reaction Ru(EtCp)(dmpd)* + H* → Ru(dmpd)* + EtCpH* on Ru(10-15), EtCpH: 1-ethylcyclopentadiene, dmpd: 2,4-dimethylpentadienyl; optB88-vdW//rev-vdW-DF2 (remark: this method puts whole depositions too far uphill); reaction energy (each species adsorbed separately): -1.35 eV
clean Cu(111) surface, reaction nPrCOOH → C4H7O2* + H* (by C-H scission; nPrCOOH = butanoic acid), 0.88 nm² supercell; r2SCAN+rVV10 (remark: not checked against measurements); reaction energy (from the separated reactants to the adsorbed products, with the surface annealed): -0.32 eV
the reaction CHCHCCHCH* → CHCHCCH* + CH* on Mo(110); rev-vdW-DF2 (remark: not checked against measurements); reaction energy (each species adsorbed separately): -0.70 eV
Si(001)-(2×1) with SB steps having rebonded edges and H passivation away from the reaction site, reaction Ge2H6(g) → GeH3* + GeH3* (dissociative adsorption) at two neighbouring rebonded atoms at a step's foot (bare Si and bare Si), 4.73 nm² surface cell; HSE06-D3(BJ)//r2SCAN+rVV10 (remark: not checked against measurements; other bonds change too; the product isn't quite the equation's); reaction energy (from the separated reactants to the product): -1.62 eV